Simulation summary

Compound	Symmetry	Case	Functional	Remark	Result
intermediate in the aqueous cleavage of the Si-H bond of Si(OSiH3)3-H (a cluster model of silicon's native oxide) by F⁻ with NH4⁺	-	3 further explicit waters, etchant at 1 mol/L, its parts already together, associative path; at this point: adduct	ωB97M-V/SMD//B3LYP-D4	-	Wiberg bond index of the Si–H bond to the leaving group 0.82; IAO charge on the central Si atom 1.65 e; intrinsic atomic orbital (IAO) charge of the departing hydrogen -0.24 e; WBI(Si–F, new bond) 0.41
HfO2 (hafnium oxide)	#14	baddeleyite, a < b < c, β = 100°, compressive load ∥ [001], other σij = 0	DFT-PBEsol	the structure may change to another form before the highest stress	compressive load per unit instantaneous area at 16% axial shortening 25.3 GPa; compressive load per unit instantaneous area at 18% axial shortening 35.4 GPa
amorphous SiO2 surface model (OH coverage = 4.1 nm⁻²)	-	band of the antisymmetric Si-Cl stretch of Cl bonded to Si (mixed with the skeletal bend at Si bonded to C, two Cl and O; one mode per cell) at the reacting site after the step O-H* + Si(nPr)Cl3 → O-Si(nPr)Cl2* + HCl, 1.5 nm² surface cell	DFT-PBEsol	such values missed their lab check in r2SCAN+rVV10; one small patch, and a learned potential made the glass; the product may have lower forms	harmonic normal-mode frequency 554 1/cm
EtOH adsorbed on fluorinated rutile SnO2(110), with 4.7 terminal F and 4.7 bridging F per nm²	-	adsorbed as the whole molecule, 0.78 per square nanometre	ωB97M-V//r2SCAN+rVV10	not checked against measurements; depends on the slab's thickness	E_ads (negative for stable adsorption) -0.93 eV
Y-substituted AlN in the layered hexagonal phase, kept flat, with Y at 33.3% cation-site occupancy	-	fully relaxed Al32Y16N48 supercell, one special quasi-random structure	HSE06 on r2SCAN+rVV10 geometries	this method missed its lab check	calculated bandgap energy (counting any defect levels) 2.55 eV
the aqueous cleavage of the Zr-O bond of ZrF3-OZr(OH)3 (a cluster model of ZrO2) by HF with H3O⁺	-	3 further explicit waters, etchant at 1 mol/L, its parts already together, a second alternative to the lowest path found, a path on which the metal first binds the new group	LC-ωPBE-D3(BJ)/SMD//B3LYP-D4	this method missed its lab check; the metal has fewer neighbors than in many solids, so may react far more easily than its film; the metal may hold too few waters; ωB97M-V's barriers on metals are below measured ones; forms with a further bridge, which can be much lower, were left out	Gibbs free energy barrier at 25 °C (largest rise from the reactants or any preceding minimum) 64.5 kJ mol⁻¹
cubic yttrium oxide	#206	Cu-for-Y substitution, most stable geometry for each charge state	DFT-r2SCAN	not checked against measurements	ΔV_rel (q = -2, EF = EV) 4.9 Å3; relaxation volume in charge state -2 with the Fermi level at the conduction band minimum -3.8 Å3; lowest (most negative or least positive) strain derivative of the formation energy among defect orientations, (001) biaxial tension, charge state -2, Fermi level at the valence band maximum -66 meV/%; biaxial strain coefficient of the defect formation energy ((001) plane, tensile positive), highest value over all orientations, charge state -2, Fermi energy at the valence-band edge -21 meV/%; rate of change of the formation energy with uniaxial-stress tensile strain along [110], q = -2, Fermi energy at the valence band edge, lowest value over orientations -44 meV/%; max ∂E_form/∂ε for [110] uniaxial stress, tension positive, maximum taken over orientations, charge state q = -2, εF = VBM 17 meV/%
beta-Si3N4	P63/m	Sb on Si's site, net spin 0 μB at charge +1 and 1 μB at charge 0	DFT-HSE06	one charge is never the lowest (negative U)	ΔQ (+1/0) 2.48 amu^½ Å; maximum atomic displacement between charge states +1 and 0 0.23 Å
gas-phase dissociation FeCp(CO)2⁻ → Fe(CO)2⁻ + Cp	-	-	ωB97M-V//ωB97X-D3(BJ)	not checked against measurements; the double hybrid and the other functionals disagree; a ground state's spin is unsure; spin-contaminated	reaction energy for dissociation at 0 K 3.98 eV
Si (silicon)	#227	Si PKA, E_PKA = 14.3 eV, one run, T = 0 K, 144 atoms, CN = 4 (Si), initial velocity along [-1 -0.48 0.9], 16° off the PKA→bonded neighbor vector, impact parameter b = 0.7 Å to Si 2.3 Å ahead	DFT-r2SCAN	not checked against measurements	highest potential energy of any trajectory frame, referenced to the ideal crystal 12.29 eV
TiN (100), bare	-	tricarbonyl(trimethylenemethane)ruthenium adsorbed on a full inhibitor layer of pyrrole (bound by pyrrole → C4H4N* + ½ H2; 3.9 per nm²), surface cell area 1.78 nm²	r2SCAN+rVV10	not checked against measurements	energy change on adsorption of the intact molecule (negative if bound) -1.04 eV
monoclinic P21/c ZrO2 doped with 6.25% Si on the cation sites	-	-1% biaxial strain relative to the polar phase's (111) plane, lowest-energy orientation for this phase, one Zr30Si2O64 SQS cell	DFT-PBEsol	not checked against measurements; the monoclinic phase is strongly distorted	mean electronic dielectric constant 5.21